Simulation summary

C incorporated on the O sublattice paired with Sc incorporated on the Zr sublattice in m-zirconium(IV) oxide (charge +1, spin 1, on the O site with 3 Zr at a mean 2.09 Å, about C1 symmetry, nucleus: Zr with 6 O at 2.10 to 2.23 Å and 1 C at 2.37 Å, 2.37 Å from the atom with the most spin) was studied in DD-PBE0 on HSE06 geometries (remark: the isotropic part is numerically unsure by about 3 MHz; the isotropic part lacks core polarization), where its a_iso(⁹¹Zr) equals -35.4 MHz.